Computed values

| compound | symmetry | system | functional | electron work function [eV] |
|---|---|---|---|---|
| (100) Zr5Ge2As2 surface | Cmce, #64 | - | r2SCAN | 4.4 |
| Th5Ge3 | P63/mcm | (10-12) surface | r²SCAN+rVV10 | 3.3 |